PBEsol run on Pd3 Si1 Sr3 [P-1], neutral missing Pd atom (next to 2 Pd), 28-atom cell, μ_i = μ_i(pure element) finished: formation energy = 1.25 eV
LAK run on Ca1 P2 Pt4 [P42/mnm], neutral missing Pt atom, supercell of 28 atoms finished: density of states within about 0.4 eV of the Fermi level = 0.428 states/eV per atom
MS0 run on Cl9 Nb2 S4 Tl5 [Immm], Sn atom occupying a Tl lattice site (6-fold site), 1 out of 10 (remark: doubtful: it includes the strain energy of another functional's geometry) finished: substitution energy = 1.98 eV
r2SCAN run on C4 Mo1 Ta4(100) slab [I4/m], t_film = 13.8 Å finished: surface energy = 2.74 J/m²
PBEsol run on Al1 Ga1 In1 P3 [Pmm2] finished: volume = 21.9 Å³ per atom
HSE12s run on Sr2MgIr4Ge3 [P-4m2], neutral H interstitial, 30-atom cell finished: density of states within about 0.4 eV of the Fermi level = 0.297 states/eV per atom
r2SCAN run on Ba2 Cd1 P2(110) slab [Cmc21], t_film = 12.9 Å finished: surface energy = 0.80 J/m²
HISS run on Cd1 Na1 O2 Rb1, thin (001)-oriented layer, around 7 Å in thickness, indices relative to the ordered structure's axes finished: electron affinity = 1.65 eV
WC run on Ga1 In3 La3 [P-1], neutral missing La atom (8-fold site), supercell of 28 atoms finished: density of states within about 0.4 eV of the Fermi level = 0.905 states/eV per atom
r2SCAN run on r-TiAl2, Ag atom occupying a Ti lattice site, 1 out of 8 finished: density of states within about 0.4 eV of the Fermi level = 0.418 states/eV per atom
r2SCAN run on Mo1 Ti1(100) slab [Pmmn], t_film = 11.1 Å finished: surface energy = 2.41 J/m²
PBEsol run on La3 Ni1 Si3(010) slab [Imm2], t_film = 4.3 Å finished: calculated band gap = 0.00 eV
PBEsol run on Pt1 Rh1 W1(100) slab [I4mm], t_film = 6.9 Å finished: surface energy = 3.04 J/m²
r2SCAN run on Ag2 Al2 Ba2 Ga1 Sn3 [C2] finished: mean distance from Ga to its 4 nearest neighbours = 2.734 Å, mean distance from Sn to its 4 nearest neighbours = 2.876 Å
r2SCAN+D3(BJ) run on S2 Sb2 Te1 [R-3m], 2D sheet, number of layers: 2 finished: cleavage energy = 0.32 J/m²
r2SCAN run on Ba1 Ga4 O8 Sr1 [Imm2], Zn atom occupying a Ga lattice site, 1 out of 8 finished: net spin moment of the cell = 1 μB, largest spin moment on one atom = 0.367 μB
r2SCAN run on Ir1 Rh1 W1 [P21/m] finished: lattice constant a = 4.774 Å, lattice constant b = 4.354 Å, lattice constant c = 4.793 Å, density = 18.34 g/cm³, mean distance to the nearest neighbour = 2.680 Å, β of the conventional cell = 119.5 °
MACE-MPA-0 (machine-learned potential) run on ordered Na0.25Li0.75S [C222] finished: formation energy = -0.87 eV per atom
r2SCAN run on SrNi2F6 [P-31m], (11-20) surface, 7.8 Å film finished: magnetic moment = 0.44 μB per atom
r2SCAN+rVV10 run on Co2 Ni1 W1(100) slab [I4/mmm], t_film = 9.0 Å finished: work function = 4.92 eV
HSEsol run on Hf6 Sn2 Zn1, thin (10-10)-oriented layer, around 13 Å in thickness, indices relative to the ordered structure's axes (remark: doubtful: the average over energy may be far from the value at the Fermi level itself, and can even change the other way) finished: density of states within about 0.2 eV of the Fermi level = 0.682 states/eV per atom
PET-OMat-S (machine-learned potential) run on Ca2Ta2O7 [Fd-3m], Pd substituting for Ca, 1 in 8 finished: substitution energy = 6.86 eV
HSE06 run on D019 Ni3In(10-10) slab, t_film = 4.6 Å (remark: doubtful) finished: work function = 4.49 eV
BEEF-vdW run on ordered CuGa0.5Al1.5 [P-4m2], Co atom occupying a Cu lattice site, 1 out of 8 finished: density of states within about 0.4 eV of the Fermi level = 0.354 states/eV per atom